Calculated properties

formula & space group & functional & lowest q = 0 optical phonon frequency ν$_{opt}$ (minus sign if imaginary) [cm-1] \\
\hline
tetragonal Hg1 I1 & I4/mmm & optB88-vdW & 22.80 \\
orthorhombic O4 Ta1 Y1 & Cmc2$_1$ & HSE06 & 75.24 \\